DFT (r2SCAN) run on Li9MoN5 (#82) finished: formation enthalpy = -0.74 eV/atom
DFT (r2SCAN) run on Ac2ScAlO6 (#148) finished: formation enthalpy = -3.71 eV/atom
DFT (r2SCAN) run on LaWO4 (#63), no spin finished: formation enthalpy = -2.96 eV/atom
hybrid DFT (HSE06) run on Ba12HgPt5O18 (#12), no spin finished: formation enthalpy = -2.01 eV/atom
DFT (r2SCAN) run on β1-NiZn (#123) finished: formation enthalpy = -0.25 eV/atom
r²SCAN+rVV10 run on K3Zn2TaTe6 (#140) finished: formation enthalpy = -0.73 eV/atom
r²SCAN+rVV10 run on Sr5PtBi3 (#193) finished: formation enthalpy = -1.03 eV/atom
DFT (r2SCAN) run on BaPt63 (#225) finished: formation enthalpy = 0.03 eV/atom
r²SCAN+rVV10 run on molybdite (molybdic anhydride) finished: formation enthalpy = -2.07 eV/atom [lab value: formation enthalpy -174 kcal/mol (298 K)]
r²SCAN+U run on FeVSi2O6 (#61) finished: formation enthalpy = -2.62 eV/atom
r²SCAN+rVV10 run on Na2LiBa4AgTe4F4 (#115) finished: formation enthalpy = -2.47 eV/atom
DFT (r2SCAN) run on RaBaGaTaO6 (#216) finished: formation enthalpy = -2.95 eV/atom
rev-vdW-DF2 run on YAsS3 (Cmc21) finished: formation enthalpy = -1.12 eV/atom
r²SCAN+rVV10 run on barium carbodiimide (#166) finished: formation enthalpy = -0.88 eV/atom [lab value: BaCN2 (phase not stated): formation enthalpy -63.8 kcal/mol (298 K)]
r²SCAN+rVV10 run on CaCu2SiSe4 (#121) finished: formation enthalpy = -0.79 eV/atom
r²SCAN+rVV10 run on W2Te3Se (P63/mmc) finished: formation enthalpy = -0.20 eV/atom
r²SCAN+rVV10 run on Ca10Bi4O3 (#139) finished: formation enthalpy = -1.75 eV/atom
r²SCAN+rVV10 run on LiAl2SbTe2 (Cmc21) finished: formation enthalpy = -0.62 eV/atom
DFT (r2SCAN) run on GaRh3O6 (#148) finished: formation enthalpy = -1.16 eV/atom
DFT (r2SCAN) run on AgMg6GaSe8 (#111) finished: formation enthalpy = -1.23 eV/atom
DFT (r2SCAN) run on Ba2ScWO6 (Fm-3m) finished: formation enthalpy = -3.15 eV/atom
DFT (r2SCAN) run on Cs11Sb3O13 (P1) finished: formation enthalpy = -1.60 eV/atom
DFT (r2SCAN) run on Ge2Ru3O10 (#113) finished: formation enthalpy = -1.44 eV/atom
r²SCAN+rVV10 run on KBa3InAs2Te2 (#10) finished: formation enthalpy = -1.39 eV/atom